Computed values

Compound  Space group  Theory  Result  experimental value
BiIrBr₆  No. 5  r²SCAN+rVV10  average Bader charge of Bi 1.50 e; average Bader charge of Ir 0.69 e; average Bader charge of Br -0.37 e  -
CuCoIrS₄  No. 74  r2SCAN  G-modulus 43.6 GPa; Young's modulus E 117 GPa; lateral contraction ratio ν 0.34; crystallographic density Dx 6.54 g/cc; bulk modulus 124 GPa; elastic anisotropy index Aᵁ 0.18  -
IrPt₃Si₄  No. 6  r2SCAN  electron occupation of the 5d subshell per iridium atom 8.1; mean energy of the filled iridium 5d states measured from the Fermi level -4.06 eV; electron occupation of the 5d subshell per platinum atom 8.9; mean energy of the filled platinum 5d states measured from the Fermi level -5.04 eV; electron occupation of the 3p subshell per silicon atom 2.7; mean energy of the filled silicon 3p states measured from the Fermi level -5.19 eV  -
V2O5  Cc  r2SCAN  bulk modulus K 33 GPa  V2O5 (Pmmn): bulk modulus 50 GPa
BaBiSbO₆  No. 163  r2SCAN  Bi quadrupolar coupling constant CQ (absolute value) 122 MHz; highest ν_NQR(Bi) 20.3 MHz; zz component of the Sb electric-field-gradient tensor in its principal axis system 2.45 ×10²¹ V/m²; (Vxx − Vyy)/Vzz at the Sb site 0.00; Sb quadrupolar coupling constant CQ (absolute value) 32.2 MHz; highest ν_NQR(Sb) 9.66 MHz  -
Bi₆VO₈(PO₄)₂  No. 5  r²SCAN+U  magnetic moment per atom 0.00 Bohr magnetons per atom  -
MoMn2GaN  P4/mmm  r2SCAN  CIE 1976 lightness 78; color coordinate a* 0.00; b* 3; CIELAB chroma C* 3  -
Ti₂Nb₄Ge₅  No. 72  r2SCAN  average Bader volume per Ti atom 10.5 Å³; average Bader volume per Nb atom 15.6 Å³; average Bader volume per Ge atom 18.9 Å³  -